First-principles data

DFT-r2SCAN gives a Zn atom (bonded to 4 O; 3.61 Å from the defect) at an O vacancy (charge 0; the missing O was bonded to 2 Ga and 1 Zn; nearest metals Ga at 1.7 Å, Ga at 1.8 Å, Zn at 1.9 Å, Zn at 2.9 Å and Zn at 3.6 Å) in InGaZnO$_{4}$ (amorphous, low density, 5.24 g/cm³) (remark: not checked against measurements; a learned potential made the glass; with the core hole its sign may differ) an initial-state ΔBE(Zn 1s) vs. the Zn mean in the defect-free film of 0.01 eV and a change in the atom's initial-state Zn 1s binding energy on introducing the defect of 0.06 eV.

DFT-r2SCAN predicts that a Zn atom (bonded to 4 O; 3.73 Å from the defect) at an O vacancy holding one H (charge +1; as H on metal; the missing O was bonded to 2 In, 1 Ga and 1 Zn; nearest metals In at 2.0 Å, In at 2.2 Å, Zn at 2.5 Å, Ga at 2.8 Å and Zn at 3.6 Å) in amorphous InGaZnO_x (In/Ga/Zn molar ratio 5/1/3) (remark: not checked against measurements; a learned potential made the glass; the structure isn't a minimum in HSE06; without the cell's charged background, about 0.2 eV higher per unit of positive charge; with the core hole its sign may differ) has an initial-state ΔBE(Zn 1s) vs. the Zn mean in the defect-free film of 0.18 eV and a change in the atom's initial-state Zn 1s binding energy on introducing the defect of -0.01 eV.

DFT-r2SCAN gives a Zn atom (bonded to 4 O; 3.32 Å from the defect) at interstitial H (charge -1; as H on metal; nearest metals Zn at 1.7 Å, In at 2.0 Å, Ga at 2.7 Å, In at 3.2 Å and In at 3.3 Å) in amorphous InGaZnO_x (In/Ga/Zn molar ratio 2/1/1) (remark: not checked against measurements; a learned potential made the glass; usually not the lowest form at this charge; without the cell's charged background, about 0.2 eV higher per unit of positive charge; with the core hole its sign may differ) an initial-state ΔBE(Zn 1s) vs. the Zn mean in the defect-free film of 0.14 eV and a change in the atom's initial-state Zn 1s binding energy on introducing the defect of -0.04 eV.

DFT-r2SCAN predicts that a Zn atom (bonded to 3 O; 2.83 Å from the defect) at an O vacancy holding one H (charge -1; as H on metal; the missing O was bonded to 1 In and 3 Zn; nearest metals In at 1.9 Å, Zn at 1.9 Å, Zn at 2.3 Å, Zn at 2.4 Å and Zn at 3.6 Å) in amorphous InZnO_x (In/Zn = 1/2) (remark: not checked against measurements; a learned potential made the glass; it may ionize in a larger cell; metals trap two of the electrons, and in HSE06 such forms are almost never as stable as charge +1; without the cell's charged background, about 0.2 eV higher per unit of positive charge; with the core hole its sign may differ) has an initial-state ΔBE(Zn 1s) vs. the Zn mean in the defect-free film of 0.84 eV and a change in the atom's initial-state Zn 1s binding energy on introducing the defect of 0.07 eV.

DFT-r2SCAN predicts that a Zn atom (bonded to 4 O; 2.94 Å from the defect) at an O vacancy holding two H (charge +2; as one H on metal and a hydroxyl; the missing O was bonded to 1 Ga and 3 Zn; nearest metals Ga at 1.8 Å, Zn at 2.1 Å, Zn at 2.3 Å, Zn at 2.8 Å and Zn at 3.3 Å) in amorphous In-Ga-Zn oxide (In:Ga:Zn = 1:3:6) (remark: not checked against measurements; a learned potential made the glass; the structure isn't a minimum in HSE06; without the cell's charged background, about 0.2 eV higher per unit of positive charge; with the core hole its sign may differ) has an initial-state ΔBE(Zn 1s) vs. the Zn mean in the defect-free film of 0.35 eV and a change in the atom's initial-state Zn 1s binding energy on introducing the defect of 0.32 eV.

DFT-r2SCAN predicts that a Zn atom (bonded to 4 O; 2.52 Å from the defect) at interstitial H (charge -1; as a hydroxyl; nearest metals Zn at 2.3 Å, Zn at 2.5 Å, In at 2.5 Å, In at 2.8 Å and Ga at 3.0 Å) in amorphous InGaZnO_x (In/Ga/Zn molar ratio 3/1/1) (remark: not checked against measurements; a learned potential made the glass; metals trap two of the electrons, and in HSE06 such forms are almost never as stable as charge +1; includes a lasting rearrangement of the glass; without the cell's charged background, about 0.2 eV higher per unit of positive charge; with the core hole its sign may differ) has an initial-state ΔBE(Zn 1s) vs. the Zn mean in the defect-free film of 0.32 eV and a change in the atom's initial-state Zn 1s binding energy on introducing the defect of 0.15 eV.

DFT-r2SCAN gives a Zn atom (bonded to 4 O; to 5 O without the defect; 2.02 Å from the defect) at an O vacancy (charge 0; the missing O was bonded to 1 In, 2 Ga and 1 Zn; nearest metals Ga at 1.5 Å, In at 1.9 Å, Zn at 2.0 Å, Ga at 2.4 Å and In at 3.2 Å) in amorphous In-Ga-Zn oxide (In:Ga:Zn = 2:1:3) (remark: not checked against measurements; a learned potential made the glass; with the core hole its sign may differ) an initial-state ΔBE(Zn 1s) vs. the Zn mean in the defect-free film of 0.27 eV and a change in the atom's initial-state Zn 1s binding energy on introducing the defect of 0.34 eV.

DFT-r2SCAN predicts that a Zn atom (bonded to 3 O; to 4 O without the defect; 2.43 Å from the defect) at an O vacancy (charge 0; the missing O was bonded to 1 In and 3 Zn; nearest metals In at 1.6 Å, Zn at 1.8 Å, Zn at 2.3 Å, Zn at 2.4 Å and Ga at 3.6 Å) in amorphous In-Ga-Zn oxide (In:Ga:Zn = 1:1:2) (remark: not checked against measurements; a learned potential made the glass; with the core hole its sign may differ) has an initial-state ΔBE(Zn 1s) vs. the Zn mean in the defect-free film of 0.98 eV and a change in the atom's initial-state Zn 1s binding energy on introducing the defect of 0.88 eV.

DFT-r2SCAN predicts that a Zn atom (bonded to 4 O; 3.74 Å from the defect) at interstitial H (charge -1; as a hydroxyl; nearest metals In at 2.4 Å, In at 2.7 Å, In at 2.7 Å, In at 2.7 Å and In at 2.8 Å) in amorphous In-Zn oxide (In:Zn = 5:1) (remark: not checked against measurements; a learned potential made the glass; it may ionize in a larger cell; metals trap two of the electrons, and in HSE06 such forms are almost never as stable as charge +1; without the cell's charged background, about 0.2 eV higher per unit of positive charge; with the core hole its sign may differ) has an initial-state ΔBE(Zn 1s) vs. the Zn mean in the defect-free film of 0.03 eV and a change in the atom's initial-state Zn 1s binding energy on introducing the defect of 0.37 eV.

DFT-r2SCAN predicts that a Zn atom (bonded to 4 O; 2.32 Å from the defect) at interstitial H (charge -1; as a hydroxyl; nearest metals Zn at 2.3 Å, Ga at 2.5 Å, Zn at 2.6 Å, In at 2.8 Å and Zn at 2.9 Å) in amorphous In-Ga-Zn oxide (In:Ga:Zn = 4:2:3) (remark: not checked against measurements; a learned potential made the glass; it may ionize in a larger cell; metals trap two of the electrons, and in HSE06 such forms are almost never as stable as charge +1; includes a lasting rearrangement of the glass; without the cell's charged background, about 0.2 eV higher per unit of positive charge; with the core hole its sign may differ) has an initial-state ΔBE(Zn 1s) vs. the Zn mean in the defect-free film of -0.37 eV and a change in the atom's initial-state Zn 1s binding energy on introducing the defect of 0.36 eV.

DFT-r2SCAN predicts that a Zn atom (bonded to 4 O; 2.94 Å from the defect) at interstitial H (charge -1; as H on metal; nearest metals Zn at 1.8 Å, Zn at 1.9 Å, In at 2.1 Å, Zn at 2.9 Å and Zn at 3.0 Å) in amorphous InZnO_x (In/Zn = 1/3) (remark: not checked against measurements; a learned potential made the glass; usually not the lowest form at this charge; without the cell's charged background, about 0.2 eV higher per unit of positive charge; with the core hole its sign may differ) has an initial-state ΔBE(Zn 1s) vs. the Zn mean in the defect-free film of -0.10 eV and a change in the atom's initial-state Zn 1s binding energy on introducing the defect of 0.02 eV.

DFT-r2SCAN predicts that a Zn atom (bonded to 4 O; 3.75 Å from the defect) at an O vacancy (charge +2; the missing O was bonded to 2 Ga and 1 Zn; nearest metals Zn at 2.1 Å, Ga at 2.3 Å, Ga at 2.8 Å, Zn at 3.1 Å and In at 3.1 Å) in amorphous InGaZnO_x (In/Ga/Zn molar ratio 2/1/2) (remark: not checked against measurements; a learned potential made the glass; without the cell's charged background, about 0.2 eV higher per unit of positive charge; with the core hole its sign may differ) has an initial-state ΔBE(Zn 1s) vs. the Zn mean in the defect-free film of 0.19 eV and a change in the atom's initial-state Zn 1s binding energy on introducing the defect of -0.03 eV.

DFT-r2SCAN predicts that a Zn atom (neighbours O at 1.91, 1.91 and 1.99 Å; nearest metal Zn at 2.91 Å; 3.92 Å from the defect) at an O vacancy (charge +2; the missing O was bonded to 2 In, 1 Ga and 1 Zn; nearest metals In at 1.9 Å, Zn at 2.0 Å, Ga at 2.4 Å, In at 2.6 Å and Zn at 3.2 Å) in amorphous InGaZnO_x (In/Ga/Zn molar ratio 1/1/4) (remark: not checked against measurements; a learned potential made the glass; without the cell's charged background, about 0.2 eV higher per unit of positive charge; with the core hole its sign may differ) has an initial-state ΔBE(Zn 1s) vs. the Zn mean in the defect-free film of 0.77 eV and a change in the atom's initial-state Zn 1s binding energy on introducing the defect of 1.05 eV.